First-principles data

compound, case, theory, remark, widest angle at silicon between two Si–F bonds [°]
gaseous Si(tBu)F3⁻, "doublet, anion of: (tert-butyl)trifluorosilane", ωB97X-D3(BJ), the ion is at best metastable, 161
gaseous SiF3Br⁻, "doublet, anion of: bromotrifluorosilane", ωB97X-D3(BJ), -, 104